Compound & Space group & System & Theory & Remark & Harmonic average of the effective mass of holes over crystal directions [m_e] \\
\hline
AlAsGa$_{2}$P$_{2}$ & P3m1, no. 156 & - & MS2 & - & 0.218 \\
B1 AgCl & - & +1.6% isotropic strain within the (111) plane & WC+SOC & doubtful & 0.676 \\